DFT results

orthorhombic HfSi5N8 (Cmc2_1) by HSE06 → calculated band-gap energy 3.69 eV